Simulation summary

crystal, symmetry, system, theory, remark, result
SnPb₄Se₅(100) slab, "C2/m, #12", thickness t = 12.4 Å, r²SCAN-L, doubtful: it includes the strain energy of another functional's geometry, γ_surf 0.4 J/m²
ordered In₀.₃₇₅Al₀.₆₂₅P, "R3m, #160", "neutral P-site vacancy (V_P) (site 3 of 8), 48-atom supercell, referenced to the pure elements", DFT-PBEsol, -, ΔE_f 2.4 eV
FeNiB, Pnma, "O substituting for B, 1 in 8", OFR2, doubtful: it includes the strain energy of another functional's geometry, substitution energy 0.7 eV
BiSn₃LiTe₅, -, "(112̄0)-cut slab, thickness t ≈ 9 Å (ordered-cell indices), Ge substitution at the outermost Sn sites", DFT-PBEsol, -, CBM depth below vacuum 4.1 eV